Calculated properties

Crystal; System; Theory; Electron affinity [eV]
CrPSe4; sheet, +6% biaxial strain in its plane; HSE06; 5.0